Q: What does r2SCAN give for tetragonal (P42/nmc) ZrO2 with uncompensated vacancies on 1.56% of the O sites (clamped to the polar phase's (111) plane at -2% biaxial strain, in its own lowest orientation, Zr32O63 cell) (remark: the same calculation in r2SCAN+rVV10 missed its lab check)?
A: The total energy relative to the ferroelectric orthorhombic (Pca2_1) film is 6.8 meV per formula unit.

Q: What does HSE06 on r2SCAN+rVV10 geometries give for antipolar orthorhombic (Pbca) HfO2 with In on 6.25% of the cation sites and compensating vacancies on 1.56% of the O sites (clamped to the polar phase's (111) plane at -2% biaxial strain, in its own lowest orientation, one quasi-random Hf30In2O63 cell) (remark: not checked against measurements)?
A: The total energy relative to the ferroelectric orthorhombic (Pca2_1) film is -5.8 meV per formula unit.

Q: What does LDA give for tetragonal (P42/nmc) Hf0.5Zr0.5O2 with Ca on 6.25% of the cation sites and compensating vacancies on 3.12% of the O sites (clamped to the polar phase's (001) plane at 0% biaxial strain, in its own lowest orientation, one quasi-random Hf15Zr15Ca2O62 cell) (remark: the same calculation in r2SCAN+rVV10 missed its lab check; the tetragonal cell is distorted, and is tetragonal only on average)?
A: The total energy relative to the ferroelectric orthorhombic (Pca2_1) film is -13.5 meV per formula unit.

Task: estimate the r2SCAN+rVV10 result for AFE Pbca HfO2 containing substitutional N (3.12% of anion sites) and compensating O vacancies (1.56% of O sites) (clamped to the polar phase's (001) plane at -2% biaxial strain, in its own lowest orientation, Hf32O61N2 cell) (remark: not checked against measurements).
Answer: total energy relative to the ferroelectric orthorhombic (Pca2_1) film -49.5 meV per formula unit

Task: estimate the PBEsol result for monoclinic (P21/c) HfO2 with La on 6.25% of the cation sites and compensating vacancies on 1.56% of the O sites (clamped to the polar phase's (111) plane at -3% biaxial strain, in its own lowest orientation, one quasi-random Hf30La2O63 cell) (remark: not checked against measurements).
Answer: total energy relative to the ferroelectric orthorhombic (Pca2_1) film 11.2 meV per formula unit

Q: What does LDA give for antipolar orthorhombic (Pbca) ZrO2 with Sn on 6.25% of the cation sites (clamped to the polar phase's (001) plane at -2% biaxial strain, in its own lowest orientation, one quasi-random Zr30Sn2O64 cell) (remark: not checked against measurements)?
A: The total energy relative to the ferroelectric orthorhombic (Pca2_1) film is -40.7 meV per formula unit.

Q: What does r2SCAN+rVV10 give for the P21/c monoclinic phase of HfO2 with Gd dopants at 12.5% of cation sites and charge-neutralizing O vacancies at 3.12% of sites (clamped to the polar phase's (001) plane at -2% biaxial strain, in its own lowest orientation, one quasi-random Hf28Gd4O62 cell) (remark: not checked against measurements)?
A: The total energy relative to the ferroelectric orthorhombic (Pca2_1) film is -2.4 meV per formula unit.

Q: What does r2SCAN+rVV10 give for monoclinic (P21/c) Hf0.5Zr0.5O2 with Ti on 12.5% of the cation sites (clamped to the polar phase's (111) plane at -2% biaxial strain, in its own lowest orientation, one quasi-random Hf14Zr14Ti4O64 cell) (remark: not checked against measurements; the monoclinic phase is strongly distorted)?
A: The total energy relative to the ferroelectric orthorhombic (Pca2_1) film is -4.7 meV per formula unit.